Simulation summary

harmonic transition-state theory on rev-vdW-DF2 run on reaction cyclo[CCHCHCHCH]* → CHCHCHCHC* on Ni/Si-terminated NiSi(010) (axes b < a < c) (remark: this method missed its lab check on barriers) finished: log10(k1/s⁻¹), forward step, T = 200 °C = -2.0, log10(k1/s⁻¹), forward step, T = 300 °C = 0.5, log10(k1/s⁻¹), forward step, T = 400 °C = 2.2
rev-vdW-DF2 run on Cl in place of one Ru atom 4.6 Å below the Ru(10-10) surface finished: height h of Cl above the top atoms of the bare surface = -4.56 Å, Cl displacement from the ideal lattice site = 0.52 Å, shortest d(Cl–Ru) = 2.32 Å, net Bader charge of Cl = -0.42 e, maximum displacement of the host atoms = 0.10 Å
HSE06 on r2SCAN geometries run on a-InGaZnO₄ (cooling rate 270 K/ps), Ga atom (bonded to 4 O; 3.74 Å from the defect) at an O vacancy holding two H (charge 0; as two H on metals; the missing O was bonded to 2 In and 2 Ga; nearest metals Ga at 1.8 Å, In at 2.1 Å, Ga at 2.4 Å, In at 2.5 Å and In at 3.6 Å) (remark: such values missed their lab check; a learned potential made the glass) finished: ⁷¹Ga NMR quadrupolar coupling parameter C_Q = 13.4 MHz
transition-state theory on optB88-vdW//r2SCAN+rVV10 run on bare (111) face of platinum, MoO2Cl2 adsorbed on a full inhibitor layer of trimethoxy(propyl)silane (bound by Si(nPr)(OMe)3 → SiC6H15O3* + ½ H2; 1.8 per nm²), cell footprint 1.67 nm², gas pressure set to 10 Pa (remark: not checked against measurements; with estimated vibrations) finished: log10 of the equilibrium fractional coverage by the intact molecule at 400 °C, ignoring reactions = -8.7
r2SCAN run on MoN (Pnma), vacancy-mediated migration of Si, on the Mo site, paired with a V_Mo, axes b < c < a, rich limits from the pure elements or spontaneous vacancy formation, competing phases ignored (remark: this method missed its lab check; the perfect host can distort, which makes this less sure; a structure wasn't relaxed in its final electronic state; may not be converged with the cell's size; diffusion in real samples may be far faster) finished: activation energy for diffusion including vacancy formation in the molybdenum-rich limit = 3.03 eV, activation energy for diffusion including vacancy formation in the nitrogen-rich limit = 2.01 eV
r2SCAN+rVV10 run on W on S's site in free-standing monolayer 2H-WS2 finished: stable charge state at midgap Fermi level = 0.00 e
binary-encounter-Bethe (BEB) theory on Hartree-Fock orbitals with an ωB97M-V threshold run on gaseous MeOH, name: methanol (remark: not checked against measurements) finished: ionization rate constant Kiz for Maxwellian electrons at Te = 2 eV = 5.8e-17 m³/s, ionization rate constant Kiz for Maxwellian electrons at Te = 3 eV = 5.7e-16 m³/s, ionization rate constant Kiz for Maxwellian electrons at Te = 5 eV = 4.5e-15 m³/s, ionization rate constant Kiz for Maxwellian electrons at Te = 10 eV = 2.7e-14 m³/s
ωB97M-V//r2SCAN+rVV10 run on atomic Br adsorbed on clean Ge(100)-p(2×2) with buckled dimers, areal density of adsorbates: 0.78 nm⁻² (remark: the same calculation in r2SCAN+rVV10 missed its lab check) finished: ΔE_ads (negative means binding) = -2.84 eV, adsorption energy relative to ½ Br₂ = -1.82 eV
r2SCAN on r2SCAN+rVV10 geometries run on a free-standing (211) film of 4 cation layers cut from antipolar orthorhombic (Pbca) Hf0.5Zr0.5O2, indexed on a 10.0 × 5.2 × 5.1 Å cell, Hf and Zr in alternate planes, bare (remark: not checked against measurements) finished: E_surf (mean of both faces) = 1.31 J/m^2, E − E(bulk monoclinic P21/c) = 500.8 meV per cation, bulk energy difference ΔE, parent phase minus monoclinic (P21/c) phase = 40.9 meV per cation, vacuum-level difference ΔE_vac between the two sides (absolute value) = 0.03 eV
r2SCAN+rVV10 run on clean AlAs(110) surface, reaction Bi (adatom) + As (top layer) → Bi (top layer) + As (adatom) (an adatom's exchange into the top layer), 1.36 nm² surface cell finished: lower bound on the imaginary mode frequency at the first-order saddle point = 57 cm^-1
r2SCAN run on amorphous GaZnO_x (Ga/Zn = 1/5), Ga atom (neighbours O at 1.80, 1.82, 1.83 and 1.93 Å; nearest metal Zn at 3.00 Å; 4.48 Å from the defect) at an O vacancy (charge +1; the missing O was bonded to 5 Zn; nearest metals Zn at 2.2 Å, Zn at 2.2 Å, Zn at 2.3 Å, Zn at 2.4 Å and Zn at 2.7 Å) (remark: a learned potential made the glass; it may ionize in a larger cell; this form is never the stable one in HSE06) finished: local s spin magnetization inside the PAW sphere = 0.003 electrons, p-orbital spin population in the atom's PAW sphere = 0.003 electrons, local d spin magnetization in the PAW sphere = 0.001 electrons
B2GP-PLYP-D3(BJ)//ωB97X-D3(BJ) run on the gas-phase dissociation GaMe(iPr) → GaMe + iPr (remark: not checked against measurements) finished: bond dissociation energy at 0 K = 1.04 eV
rev-vdW-DF2 run on (110)-oriented Si with H surface termination, band of the bend of SiH bonded to three Si (4 modes per cell) at the reacting site before the step H* + H* → H2(g) (at two bonded surface atoms (Si-H and Si-H)), cell area 1.3 nm² finished: harmonic freq. (intensity-weighted avg.) = 611 cm^-1
rev-vdW-DF2 run on reaction Ni(PF₃)₄(gas) + 2 SiH₂I₂(gas) ⟶ NiSi₂(solid) + 4 PF₃(gas) + 4 HI(gas) (remark: this method missed its lab check, putting depositions too far uphill) finished: reaction energy without zero-point or thermal corrections = 3.14 eV, free energy change of the reaction at 200 °C, 1 bar of each gas = -0.60 eV, free energy change of the reaction at 300 °C, 1 bar of each gas = -1.29 eV, free energy change of the reaction at 400 °C, 1 bar of each gas = -1.97 eV
B2GP-PLYP-D3(BJ)//ωB97X-D3(BJ) run on the gas-phase ion-pair formation e⁻ + tBuNHNH2 → CH3C(CH2)(CH3)NHNH2⁺ (rearranged) + H⁻ + e⁻, parent molecule: tert-butylhydrazine (remark: not checked against measurements) finished: thermochemical threshold at 0 K = 8.38 eV
PBE0-D3(BJ) run on gas-phase reaction MoOCl3 + NH3 → MoOCl2(NH2) + HCl (remark: not checked against measurements; the saddle lies below the separated products; the barrier from the reactants' complex may be much higher) finished: enthalpy of activation at 298 K (one step, relative to separated reactants) = 33.2 kJ/mol, entropy of the transition state relative to the separated reactants at 298 K and 1 bar, single step = -154 J/(mol K)
r2SCAN run on substitutional Sb at the Σ5(310)[001] symmetric tilt grain boundary in fcc Cu, one Sb atom per 0.20 nm² of GB area, tension normal to the GB at 0 K, lateral lattice parameters fixed, 40-site bicrystal, minimum width 3.6 Å, GB spacing 12 Å (remark: not checked against measurements) finished: change in ideal tensile strength relative to the clean grain boundary = -26.2 %
HSE06-D3(BJ)//r2SCAN+rVV10 run on clean amorphous HfO₂, inhibitor layer of (dimethylamino)trimethylsilane (bound by SiMe3(NMe2) → SiC3H9* + C2H6N*), 1.19 nm² supercell (remark: r2SCAN+rVV10 missed its lab check on layers' densities and losses; one more molecule would fit; one patch of a glass that a learned potential made; sensitive to the site) finished: coverage at saturation, defined by site exhaustion or by further molecules gaining over 0.8 eV less than the first = 0.8 molecules per nm²
RPBE + Boltzmann transport run on YNi4B (P6/mmm) (remark: the same calculation in r2SCAN missed its lab check) finished: phonon-limited electrical resistivity along a at 373 K = 38.4 micro-ohm cm, electron-phonon resistivity at 373 K along [001] = 13.1 micro-ohm cm, direction-averaged phonon-limited resistivity at 373 K = 23.4 micro-ohm cm
r2SCAN with HSE06 band edges run on HfSiO₄ (I4₁/amd), Mo at an interstitial site (Moᵢ) (remark: a lower state may be missing; less sure for a partly filled d or f shell; an unsure finite-size correction; the host's gap may be too narrow) finished: E(6+/5+) - E_VBM = 0.82 eV, E_CBM - E(6+/5+) = 6.42 eV, E(5+/3+) - E_VBM = 2.06 eV, E_CBM - E(5+/3+) = 5.19 eV, E(3+/2+) - E_VBM = 2.96 eV, E_CBM - E(3+/2+) = 4.28 eV
rev-vdW-DF2 run on reaction Rh(cod)(Cp)* → Rh(Cp)* + cod* on Rh(111) precovered with 5.7 NH per nm², 1.57 nm² cell, cod: 1,5-cyclooctadiene (remark: this method missed its lab check on clean surfaces' barriers; DFT didn't follow the whole path) finished: forward activation barrier from the adsorbed reactant = 2.38 eV, ETS relative to the gas-phase reactant = 1.33 eV
r2SCAN+rVV10 run on atomic O adsorbed on a free monolayer of h-BN, areal density of adsorbates: 0.74 nm⁻² finished: distortion energy of the surface on adsorption = 1.04 eV, interaction energy between the distorted adsorbate and distorted surface = -2.65 eV, dispersion component of the adsorption energy from the nonlocal correlation functional = -0.07 eV, change in zero-point energy upon adsorption = 0.10 eV, highest normal-mode wavenumber of the adsorbate in the harmonic approximation = 1167 cm^-1
r2SCAN run on beta-Si3N4 (P63/m), Ag on Si's site, in its lowest form at each charge (remark: not checked against measurements) finished: lowest eigenvalue of the elastic dipole tensor in charge state -3, with the Fermi level at the VBM (positive for lattice expansion) = 17.4 eV, elastic dipole tensor, middle principal component, q = -3, EF at VBM, positive if the defect expands the lattice = 30.6 eV, largest elastic dipole eigenvalue at charge -3, Fermi energy at the valence-band maximum (positive if the lattice expands) = 31.9 eV
transition-state theory on r2SCAN+rVV10 run on bare (110) face of tungsten, octylphosphonic acid adsorbed, cell footprint 1.48 nm², gas pressure set to 10 Pa (remark: crowded by its periodic images) finished: log10 of the equilibrium fractional coverage by the intact molecule at 250 °C, ignoring reactions = 0.0
r2SCAN ΔSCF on r2SCAN+rVV10 geometries run on clean RuAl(110), surface Al atom (bonded to 6 Ru and 4 Al, and to Br of the adsorbate; 0.1 Å below the adsorbate-free surface's top heavy atom) beside reacted HBr (split into Br (on Al and Ru) and H (on Ru)), adsorbed at an areal density of 1.00/nm² (remark: its lab check passed, but had no case like this; other products may be lower) finished: Al 2p3/2 binding energy shift relative to the substrate peak = 0.88 eV, initial-state contribution to the Al 2p3/2 core-level shift relative to the substrate peak = 0.97 eV, final-state term of ΔEB(Al 2p3/2) relative to the substrate peak = -0.09 eV
r2SCAN+rVV10 run on substrate-free brookite-type TiO₂ film ((001) orientation, 6 cation layers), 5 adsorbed HF per face per 50 Å² surface unit cell, indices based on a 9.2 × 5.4 × 5.1 Å unit cell (remark: not checked against measurements) finished: average bond length in cation layer 1 from the surface (averaged over both surfaces) = 1.908 Å, average bond length in cation layer 2 from the surface (averaged over both surfaces) = 1.944 Å, average bond length in cation layer 3 from the surface (averaged over both surfaces) = 1.943 Å
a mean-field microkinetic model on optB88-vdW//rev-vdW-DF2 (worse than guessing on published processes) run on thermal-mode ALD Mo on Mo(110) (precursor: MoF₆, co-reactant: CH₃CH(CH₃)OH), doses: 10 Pa for 2 s then 100 Pa for 10 s, with 5 s purges (remark: this model missed its lab check; no growth of Mo, with solid MoF3 favoured; that may be false, as this functional puts deposition too far uphill) finished: net GPC (Mo, 100 °C) = 0.00 atoms/nm², net GPC (Mo, 200 °C) = 0.00 atoms/nm², net GPC (Mo, 300 °C) = 0.00 atoms/nm², net GPC (Mo, 400 °C) = 0.00 atoms/nm²
PBE0-D3(BJ)//ωB97X-D3(BJ) run on unimolecular gas-phase decomposition of Mo(CO)₂(N₂) to Mo(CO)₂ + N₂ (remark: not checked against measurements; a ground state's spin is unsure) finished: bond dissociation energy at 0 K = 1.38 eV
HSE06 on r2SCAN geometries run on amorphous In-Ga-Zn-O (In:Ga:Zn = 1:2:1), O atom (of a hydroxyl; neighbours In at 2.12 Å (which has 6 O), In at 2.31 Å (6 O); H at 0.967 Å; 0.97 Å from the defect) at interstitial H (charge +1; as a hydroxyl; nearest metals In at 2.7 Å, Ga at 2.9 Å, In at 2.9 Å, Ga at 3.2 Å and Ga at 3.3 Å) (remark: such values missed their lab check; a learned potential made the glass; includes a lasting rearrangement of the glass) finished: ¹⁷O QCC (C_Q) = -6.64 MHz, quadrupolar asymmetry parameter ηQ = 0.24
LAK on r2SCAN geometries run on amorphous In-Ga-Zn-O (In:Ga:Zn = 5:1:6), O atom (neighbours Ga at 1.80 Å (which has 3 O), Zn at 2.10 Å (4 O), In at 2.32 Å (6 O), In at 2.34 Å (6 O); 2.58 Å from the defect) at an O vacancy (charge +1; the missing O was bonded to 1 In, 1 Ga and 2 Zn; nearest metals Ga at 1.7 Å, Zn at 1.8 Å, Zn at 2.0 Å, In at 2.6 Å and Zn at 3.3 Å) (remark: a learned potential made the glass; this form is never the stable one in HSE06) finished: local s spin magnetization inside the PAW sphere = 0.003 electrons, p-orbital spin population in the atom's PAW sphere = 0.053 electrons
r2SCAN-D4/SMD//B3LYP-D4 run on hydrolysis of Si(OSiH₃)₂(OH)–OSiH₃ (a cluster mimicking SiO₂) at the Si–O bond promoted by HF(aq), plus 3 explicit H2O, etchant conc. 1 M, proceeding associatively on a path other than the lowest found (remark: this method missed its lab check) finished: Gibbs free energy of activation ΔG‡ at 25 °C for the greatest climb from the reactants or any previously reached minimum = 76.7 kJ/mol
ωB97X-D3(BJ) run on gaseous SnCl2(py)⁺, doublet, cation of: dichloro(pyridine)tin finished: ZPVE = 2.570 eV